First-principles data

* V6MnCo (Cmmm), Cmmm atomic arrangement: r2SCAN+rVV10 E_form -0.10 eV per atom
* BiAsS4 (I-4): GGA-PBEsol E_form -0.06 eV per atom
* ScTi2AlO6 (R3): GGA-PBEsol E_form -3.12 eV per atom
* Y2In2Ge2N (I4/mmm): MS0 (remark: doubtful: it includes the strain energy of another functional's geometry) E_form -0.39 eV per atom
* MnAu5 (Cmmm): MACE-MPA-0 (machine-learned potential) E_form -0.05 eV per atom
* chalcopyrite CdGeAs2 (I-42d): optB88-vdW E_form -0.09 eV per atom; vs measured: formation enthalpy = -0.168 eV/atom
* HfPd2NiGe2 (P-4m2): MACE-MPA-0 (machine-learned potential) E_form -0.42 eV per atom
* CdNi5 (Cmmm): rVV10 E_form 0.09 eV per atom
* Be2Zn3S5 (R3m): r²SCAN E_form -1.03 eV per atom
* Sc3AlTe6 (R-3): LAK (remark: doubtful: it includes the strain energy of another functional's geometry) E_form -1.01 eV per atom
* Au2SnSb (P-6m2): GGA-PBEsol E_form -0.14 eV per atom
* Cu2ZnSnS2Se2 (C2): GGA-PBEsol E_form -0.42 eV per atom
* LaRuCoSi2 (I-4m2): DFT-LDA E_form -0.84 eV per atom
* Ta4Pt5Pd (P4/mmm): GGA-PBEsol E_form -0.58 eV per atom
* WNi3 (P4/mmm): RPA@r2SCAN E_form 0.09 eV per atom
* Ti8Ru3Pd (P4/mmm): r²SCAN E_form -0.54 eV per atom
* AgCu3Au3 (I4mm): GGA-PBEsol E_form -0.01 eV per atom
* antiperovskite Mn4N (Pm-3m): HSE E_form 0.02 eV per atom; vs measured: formation enthalpy = -0.265 eV/atom (ε, 298 K)
* Co2Pd2Ni3 (Imm2): HSE (remark: doubtful: it includes the strain energy of another functional's geometry) E_form -0.17 eV per atom
* MgCo4Zn3 (P4/mmm): HSE E_form -0.11 eV per atom
* PdAu6 (R-3m): PET-OMat-S (machine-learned potential) E_form -0.04 eV per atom
* ZnS (zinc monosulfide) (Cmcm): r²SCAN (remark: doubtful: it includes the strain energy of another functional's geometry) E_form -0.61 eV per atom; vs measured: ZnS (zincblende, F-43m): formation enthalpy = -206 kJ/mol, or -1.068 eV/atom (298.15 K)
* NbMnIn (P63/mmc): HSE (remark: doubtful: it includes the strain energy of another functional's geometry) E_form 0.03 eV per atom
* Sr2Pt4Si3 (I-4m2): OFR2 (remark: doubtful: it includes the strain energy of another functional's geometry) E_form -0.87 eV per atom